{"compound": "Mo3Cs2O10", "space_group": "No. 15", "method": "r2SCAN with the gap of HSE06, with independent particles", "extinction coefficient κ of the film at a wavelength of 532 nm": 0.00, "optical constant n of the film at a wavelength of 532 nm": 1.93}
{"compound": "Ba2Cu2O3", "space_group": "C2/m", "method": "r2SCAN with the gap of HSE06, with independent particles", "extinction coefficient κ of the film at a wavelength of 532 nm": 0.00, "optical constant n of the film at a wavelength of 532 nm": 2.06}
{"compound": "In2Ba3O6", "space_group": "No. 139", "method": "r2SCAN with the gap of HSE06, with independent particles", "extinction coefficient κ of the film at a wavelength of 532 nm": 0.00, "optical constant n of the film at a wavelength of 532 nm": 2.10}
{"compound": "rhombohedral NbNaO3", "space_group": "No. 161", "method": "r2SCAN with the gap of HSE06, with independent particles", "extinction coefficient κ of the film at a wavelength of 532 nm": 0.00, "optical constant n of the film at a wavelength of 532 nm": 2.21}
{"compound": "tetragonal MoBaO4", "method": "r2SCAN with the gap of HSE06, with independent particles", "extinction coefficient κ of the film at a wavelength of 532 nm": 0.00, "optical constant n of the film at a wavelength of 532 nm": 1.99}
{"compound": "Al2ZnO4 spinel", "method": "r2SCAN with the gap of HSE06, with independent particles", "extinction coefficient κ of the film at a wavelength of 532 nm": 0.00, "optical constant n of the film at a wavelength of 532 nm": 1.76}
{"compound": "Mo2K2O7", "space_group": "No. 2", "method": "r2SCAN with the gap of HSE06, with independent particles", "extinction coefficient κ of the film at a wavelength of 532 nm": 0.00, "optical constant n of the film at a wavelength of 532 nm": 1.98}